Calculated properties

1. reaction Hf(N(CH3)2)3N* → Hf(N(CH3)2)2N* + N(CH3)2* on Hf/N-terminated HfN(100): harmonic transition-state theory on optB88-vdW//rev-vdW-DF2 (remark: the same calculation in rev-vdW-DF2 missed its lab check on barriers; the program warned about an electronic state) log10(k_f/s⁻¹) at 200 °C 1.2, log10(k_f/s⁻¹) at 300 °C 3.3, log10(k_f/s⁻¹) at 400 °C 4.8, log10 of the reverse rate constant in s⁻¹ at 300 °C, per site at unit coverages 4.2
2. homogeneous gas reaction in which IrF6 and SiH2Cl2 swap ligands to yield IrHF5 and SiHCl2F: ωB97M-V//ωB97X-D3(BJ) (remark: not checked against measurements; strong spin-orbit coupling is left out) molar reaction enthalpy Δ_rH at T = 298 K -161.2 kJ/mol, reaction free energy ΔG at 100 °C and 1 bar -174.7 kJ/mol, reaction free energy ΔG at 200 °C and 1 bar -177.9 kJ/mol, reaction free energy ΔG at 300 °C and 1 bar -181.1 kJ/mol, reaction free energy ΔG at 400 °C and 1 bar -184.2 kJ/mol